{"compound": "isolated neutral Ne–Ga atom pair", "system": "lowest-energy state found, with respect to the isolated atoms", "method": "scalar-relativistic PBE0", "remark": "not checked against measurements", "interaction potential at an internuclear distance of 0.45 Å [eV]": 841.8, "interaction potential at an internuclear distance of 0.5 Å [eV]": 617.7, "interaction potential at an internuclear distance of 0.6 Å [eV]": 354.2, "interaction potential at an internuclear distance of 0.7 Å [eV]": 217.3, "interaction potential at an internuclear distance of 0.8 Å [eV]": 134.3, "interaction potential at an internuclear distance of 0.9 Å [eV]": 80.97}
{"compound": "isolated neutral F–Tl atom pair", "system": "lowest-energy state found, with respect to the isolated atoms", "method": "scalar-relativistic CCSD(T)", "remark": "not checked against measurements", "interaction potential at an internuclear distance of 0.25 Å [eV]": 7063.5, "interaction potential at an internuclear distance of 0.3 Å [eV]": 4545.5, "interaction potential at an internuclear distance of 0.35 Å [eV]": 3063.3, "interaction potential at an internuclear distance of 0.4 Å [eV]": 2148.3, "interaction potential at an internuclear distance of 0.45 Å [eV]": 1547.8, "interaction potential at an internuclear distance of 0.5 Å [eV]": 1133.4}
{"compound": "isolated neutral K–Ni atom pair", "system": "lowest-energy state found, with respect to the isolated atoms", "method": "scalar-relativistic ωB97M-V", "remark": "not checked against measurements", "interaction potential at an internuclear distance of 0.2 Å [eV]": 9996.9, "interaction potential at an internuclear distance of 0.25 Å [eV]": 6195.1, "interaction potential at an internuclear distance of 0.3 Å [eV]": 3982.0, "interaction potential at an internuclear distance of 0.35 Å [eV]": 2670.4, "interaction potential at an internuclear distance of 0.4 Å [eV]": 1871.2, "interaction potential at an internuclear distance of 0.45 Å [eV]": 1363.7}
{"compound": "isolated neutral V–Ni atom pair", "system": "lowest-energy state found, with respect to the isolated atoms", "method": "scalar-relativistic LDA", "remark": "not checked against measurements", "interaction potential at an internuclear distance of 1.1 Å [eV]": 31.98, "interaction potential at an internuclear distance of 1.2 Å [eV]": 16.61, "interaction potential at an internuclear distance of 1.3 Å [eV]": 7.659, "interaction potential at an internuclear distance of 1.4 Å [eV]": 2.521, "interaction potential at an internuclear distance of 1.5 Å [eV]": -0.439, "interaction potential at an internuclear distance of 1.6 Å [eV]": -2.142}
{"compound": "an isolated pair of neutral F and Kr atoms", "system": "lowest electronic state found, relative to the separate atoms", "method": "scalar-relativistic MP2", "remark": "not checked against measurements", "interaction potential at an internuclear distance of 0.15 Å [eV]": 10736.7, "interaction potential at an internuclear distance of 0.2 Å [eV]": 6248.5, "interaction potential at an internuclear distance of 0.25 Å [eV]": 4000.7, "interaction potential at an internuclear distance of 0.3 Å [eV]": 2635.6, "interaction potential at an internuclear distance of 0.35 Å [eV]": 1793.6, "interaction potential at an internuclear distance of 0.4 Å [eV]": 1260.1}
{"compound": "isolated neutral S–Pt atom pair", "system": "lowest-energy state found, with respect to the isolated atoms", "method": "scalar-relativistic r2SCAN", "remark": "not checked against measurements; lacks spin-orbit coupling, which matters here", "interaction potential at an internuclear distance of 1.6 Å [eV]": 1.125, "interaction potential at an internuclear distance of 1.8 Å [eV]": -3.580, "interaction potential at an internuclear distance of 2 Å [eV]": -4.729}
{"compound": "an isolated pair of neutral Li and Hg atoms", "system": "lowest electronic state found, relative to the separate atoms", "method": "scalar-relativistic LDA", "remark": "not checked against measurements", "interaction potential at an internuclear distance of 0.4 Å [eV]": 763.2, "interaction potential at an internuclear distance of 0.45 Å [eV]": 549.6, "interaction potential at an internuclear distance of 0.5 Å [eV]": 404.7, "interaction potential at an internuclear distance of 0.6 Å [eV]": 232.7, "interaction potential at an internuclear distance of 0.7 Å [eV]": 141.8, "interaction potential at an internuclear distance of 0.8 Å [eV]": 89.36}
{"compound": "isolated neutral Ca–Lu atom pair", "system": "lowest-energy state found, with respect to the isolated atoms", "method": "scalar-relativistic r2SCAN", "remark": "not checked against measurements", "interaction potential at an internuclear distance of 0.3 Å [eV]": 8145.7, "interaction potential at an internuclear distance of 0.35 Å [eV]": 5422.4, "interaction potential at an internuclear distance of 0.4 Å [eV]": 3724.8, "interaction potential at an internuclear distance of 0.45 Å [eV]": 2596.8, "interaction potential at an internuclear distance of 0.5 Å [eV]": 1848.3, "interaction potential at an internuclear distance of 0.6 Å [eV]": 1006.7}